Calculated properties

C diffusion along the Cu(111)/N-terminated TiN(111) coincidence interface, matched at 4:3 surface cells, rotated by 30°, TiN strained by -2.4% and -2.4% / RPBE (remark: the same calculation in r2SCAN missed its lab check; an idealized interface) / E_seg relative to the most stable bulk Cu site (negative = bound) -0.26 eV
Sn diffusion along the coincident-site Cu(111)/Al2O3(0001) heterointerface (Al-terminated α-Al2O3), matched at 13:4 surface cells, rotated by 13.9°, Al2O3 strained by -4.2% and -4.2% / DFT-PBEsol (remark: the same calculation in r2SCAN missed its lab check; an idealized interface; metastable, as the host can rebuild around the defect; the cell's two interfaces act on each other across the thin layer) / E_seg relative to the most stable bulk Cu site (negative = bound) -1.00 eV
Mg diffusion along the Σ3(111)[1-10] symmetric tilt GB in fcc Cu / DFT-r2SCAN (remark: this method missed its lab check) / E_seg relative to the most stable bulk Cu site (negative = bound) 0.00 eV